Ga2Co3Ti (P-3m1, #164) | r2SCAN (remark: metallic, and in good metals electrons carry most of the heat) | bulk over shear modulus 1.73 | longitudinal sound speed 6.12 km/s | transverse sound speed 3.49 km/s | mean sound speed 3.88 km/s | Debye temperature 504 K | minimum lattice thermal conductivity 1.4 W/(m K)
Sn2AgRbBr6 (R3, #146) | r2SCAN | r2SCAN gap without the coupling 2.19 eV
Ir2BaGeAs (I4mm, #107) | r2SCAN | bulk modulus 88 GPa
LaAgCsBr5 (C2/c, #15) | r2SCAN + SOC | valence spin splitting 0.00 meV | valence spin splitting coefficient α 0.00 eV Å | conduction spin splitting 0.00 meV | conduction spin splitting coefficient α 0.00 eV Å
BaNiSc2S4 (Cmcm) | r2SCAN | mean Bader charge (Ba) 1.41 e | mean Bader charge (Ni) 0.25 e | mean Bader charge (Sc) 1.82 e | mean Bader charge (S) -1.33 e
Zn2AuLa (Cmcm, #63) | r2SCAN | nearest neighbours (Zn–Zn) 2.55 Å | nearest neighbours (Au–Zn) 2.79 Å | nearest neighbours (La–Au) 3.05 Å
AlGa2CuIr2Zr3 (Amm2, #38) | r2SCAN | resistivity times mean free path along worst axis 157 ×10⁻¹⁶ Ω m²
SnRu2La5 (I4/mcm, #140) | r2SCAN | mean Bader basin volume (La) 26.2 Å³ | mean Bader basin volume (Ru) 28.5 Å³ | mean Bader basin volume (Sn) 43.2 Å³